First-principles data

Calculations on Er on the Si site (ErSi) in sinoite (Si₂ON₂) with DFT (r2SCAN) (remark: this charge state isn't settled) yield a Bader charge of the Er atom (defect charge +3) of 2.13 e and a Bader charge of the Er atom (defect charge -1) of 2.04 e.
Calculations on Er on the Al site (ErAl) in zinc-blende AlAs [#216] with DFT (r2SCAN) yield a Bader charge of the Er atom (defect charge 0) of 1.71 e.